Task: estimate the r2SCAN+rVV10 result for the ligand transfer F* + Zn(C2H5)2 → C2H5* + ZnF(C2H5), which hands C2H5 to a top Zn atom (originally bonded to 4 F and 1 O) on fluorinated wurtzite ZnO(10-10) with 11.9 F/nm² (1.34 nm² slab cell) (remark: not checked against measurements; other bonds change too; the surface is metastable, as it has a lower form).
Answer: ΔE_r from the lowest-energy bound state found to the separated products 1.86 eV

Task: estimate the rev-vdW-DF2 result for the reaction Al(Me-amd)I* → Al(Me-amd)* + I* on Al/Cu-terminated θ-CuAl2(101) (Me-amd: N,N'-dimethylacetamidinate) (remark: this method puts whole depositions too far uphill).
Answer: reaction energy relative to isolated adsorbed species, without coadsorbate interactions -0.10 eV

Q: What does optB88-vdW//rev-vdW-DF2 give for the reaction Al(hfac)Cl2* → Al(hfac)Cl* + Cl* on Al/Cu-terminated η2-CuAl(001) (axes b < c < a) (hfac: hexafluoroacetylacetonate) (remark: this method puts whole depositions too far uphill)?
A: The reaction energy relative to isolated adsorbed species, without coadsorbate interactions is -0.29 eV.

Task: estimate the RPBE//rev-vdW-DF2 result for Si(CH₃)₂(OC(CH₃)(CHC(CH₃)(O)))* → acac* + Si(CH₃)₂* on Pt(111) (acac: acetylacetonate) (remark: not checked against measurements).
Answer: reaction energy relative to isolated adsorbed species, without coadsorbate interactions 0.38 eV

Task: estimate the r2SCAN+rVV10 result for the reaction GeH3SiH3(g) → GeH3* + SiH3* (dissociative adsorption) at neighbouring atoms of two dimers in one row (bare Si and bare Si) on H/Si(001)-(2×1), H-covered everywhere but the reaction site (in-plane supercell area 2.36 nm²) (remark: not checked against measurements; other bonds change too; the product isn't quite the equation's).
Answer: product energy referenced to the separated reactants -1.33 eV

Task: estimate the r2SCAN+rVV10 result for the reaction Pt(MeCp)Me3 → Pt(MeCp)Me2* + Me* (dissociative adsorption) on bare W(110) (1.13 nm² cell) (remark: not checked against measurements).
Answer: product energy referenced to the separated reactants -5.88 eV

Task: estimate the RPBE//rev-vdW-DF2 result for the reaction SiH4* + F* → SiH3* + HF* on Si-terminated HfSi(210) (axes b < c < a) (remark: not checked against measurements).
Answer: reaction energy relative to isolated adsorbed species, without coadsorbate interactions 1.37 eV

Task: estimate the RPBE//r2SCAN+rVV10 result for the reaction O-H* + O-SiCl3* → (O)2SiCl2* + HCl (later ligand exchange; following O-H* + SiCl4 → O-SiCl3* + HCl; the grafted Si is bonded to one O of the surface) on α-phase Al₂O₃(0001) surface after hydroxylation, with an areal density of bridging OH of 15.3 nm⁻² (in-plane supercell area 1.37 nm²) (remark: not checked against measurements).
Answer: ΔE_rxn (separated products, best site found) 0.24 eV